DFT results

| Formula | Symmetry | System | Method | Substitution energy [eV] |
|---|---|---|---|---|
| Zr$_{3}$GeO$_{8}$ | I$\bar{4}$2m | tungsten on the germanium site, 1 of 4 replaced | DFT (PBEsol) | 1.51 |